First-principles data

At the B3LYP-D4/C-PCM level, the intermediate minimum along the Ge-O bond cleavage of Ge(SiH$_3$)$_3$-OH (a model cluster of SiGe) by HF with H$_3$O⁺ in aqueous solution (3 further explicit waters, etchant at 1 mol/L, its parts already together, associative path; at this point: adduct) shows a Ge–O distance to the leaving group of 2.481 Å, a germanium–fluorine distance in the new bond of 1.953 Å and a ∠(new ligand–central atom–leaving group) of 179 °.

At the ωB97X-D3(BJ) level, the homogeneous gas-phase protolytic reaction between GeH$_4$ and CH$_3$C(O)OH producing GeH$_3$OC(CH$_3$)(O) and H$_2$ shows a newly formed Ge–O bond distance in product 1 of 1.83 Å, a Mayer bond order of the new Ge-O bond in the first product of 0.91, a partial atomic charge (Hirshfeld) on Ge in product 1 of 0.39 e, a new H-H bond length (product 2) of 0.76 Å and a Mayer bond order of the newly formed hydrogen–hydrogen bond in the second product of 1.00.